Simulation summary

formula & system & method & result \\
\hline
alpha-Al$_{2}$O$_{3}$ & aluminum-site zinc complexed with aluminum-site calcium, charge -1, spin 1/2, about C1 symmetry, nucleus: Al with 6 O at 1.85 to 1.96 Å, 1.91 Å from the atom with the most spin & PBEsol on HSE06 geometries & quadrupole coupling eQVzz/h of ²⁷Al 2.87 MHz; net spin on the atom (in its Voronoi cell) 0.002 electrons \\
2H-AlN & aluminum vacancy complexed with aluminum-site hafnium, charge -1, spin 1/2, about C1 symmetry, nucleus: Al with 4 N at 1.88 to 1.90 Å, 4.6 Å from the atom with the most spin & DFT-HSE06 & quadrupole coupling eQVzz/h of ²⁷Al 1.87 MHz; field-gradient asymmetry η 0.23; net spin on the atom (in its Voronoi cell) 0.004 electrons; net s spin on the atom (in its PAW sphere) 0.001 electrons; net p spin on the atom (in its PAW sphere) 0.002 electrons; net d spin on the atom (in its PAW sphere) 0.001 electrons \\